{"compound": "InIr2Mg", "space_group": "Fm-3m", "method": "r²SCAN+SOC", "mean density of states in a window of roughly ±0.4 eV centred on EF [states/eV per atom]": 0.369}
{"compound": "CuNiSr2", "space_group": "P63/mmc", "system": "(10-10) slab, slab thickness = 10.8 Å", "method": "vdW-DF3-opt2", "remark": "doubtful: it includes the strain energy of another functional's geometry", "γ_surf [J m⁻²]": 0.83}
{"compound": "Sr3AuIn3Ge2", "space_group": "P-62m", "system": "(10-10) surface, 13.0 Å film", "method": "vdW-DF3-opt2", "theoretical E_gap [eV]": 0.00}
{"compound": "AuCu2La", "space_group": "Cmcm", "method": "r²SCAN", "transverse sound velocity vt of the polycrystalline aggregate [km s⁻¹]": 1.643, "Debye temperature (elastic) [K]": 202.1}
{"compound": "SnZrHfS6", "space_group": "R3", "system": "atomically thin sheet, 1 layer thick", "method": "SevenNet-l3i5+D3(BJ) (machine-learned potential)", "cleaving energy [J m⁻²]": 0.37}
{"compound": "Mg2VO4", "space_group": "Fd-3m", "method": "HSE", "largest local spin magnetic moment μ_spin [μ_B]": 0.815}
{"compound": "Ga2In2SeS3", "space_group": "Fmm2", "method": "r²SCAN", "remark": "doubtful: the cell and its end members may not have kept one structure", "enthalpy of mixing ΔH_mix from the I4/mcm end members InGaSe2 and InGaS2 [meV atom⁻¹]": 2.923}
{"compound": "VHfS2Se2", "system": "Cr_V in a sheet, 1/6 substitution", "method": "r²SCAN", "ΔE_sub [eV]": 0.53}
{"compound": "InPt2Y", "space_group": "P21/m", "system": "(010) slab, slab thickness = 8.7 Å", "method": "WC", "remark": "doubtful: it includes the strain energy of another functional's geometry", "γ_surf [J m⁻²]": 1.58}
{"compound": "TiMnSc2O6", "space_group": "R3", "method": "HSE", "theoretical largest spacing between adjacent energy levels near the Fermi level [eV]": 3.647, "theoretical highest occupied to lowest unoccupied eigenvalue gap [eV]": 3.647, "largest local spin magnetic moment μ_spin [μ_B]": 4.314}
{"compound": "Sc2PBi", "space_group": "P63/mmc", "system": "(11-20) slab, slab thickness = 7.6 Å", "method": "HSE", "mean density of states in a window of roughly ±0.2 eV centred on EF [states/eV per atom]": 0.089}
{"compound": "In5NP4", "space_group": "R3m", "system": "(11-20) surface, 6.1 Å film", "method": "HISS", "valence band maximum below the vacuum level [eV]": 5.97}